Sr2TiPd3As4 [P-4m2], neutral Sr-on-Ti antisite, 40-atom cell, from the pure elements by PET-OMAD-S (machine-learned potential) -> defect formation energy 0.3 eV
silver bismuth tungstate [No. 12], neutral V_{O} defect (site 3 of 5), 24-site supercell, all Δμ = 0 relative to the elemental phases by r²SCAN -> defect formation energy 4.6 eV
Y2Ta2C3 [P-1], neutral C vacancy (next to 2 Ta), 35-atom cell, from the pure elements by r²SCAN -> defect formation energy 2.3 eV
GaAlSSe2 [No. 9], neutral V_{Al} defect, 30-site supercell, all Δμ = 0 relative to the elemental phases by HSE06 -> defect formation energy 5.0 eV
Pb3SnS4 [No. 166], neutral Sn_{Pb} defect (site 1 of 2), 32-site supercell, all Δμ = 0 relative to the elemental phases by r2SCAN+rVV10 (remark: doubtful: it includes the strain energy of another functional's geometry) -> defect formation energy 0.5 eV
CdHg3S2Te2 [No. 160], neutral V_{Cd} defect, 32-site supercell, all Δμ = 0 relative to the elemental phases by r²SCAN (remark: doubtful) -> defect formation energy 2.0 eV
Sr4RuFeO8 [Cmmm], neutral Sr interstitial, 28-atom cell, from the pure elements by OFR2 (remark: doubtful: it includes the strain energy of another functional's geometry) -> defect formation energy 1.1 eV
InAl4P2As3 [No. 8], neutral V_{As} defect (site 3 of 3), 30-site supercell, all Δμ = 0 relative to the elemental phases by r2SCAN+rVV10 (remark: doubtful: it includes the strain energy of another functional's geometry) -> defect formation energy 4.8 eV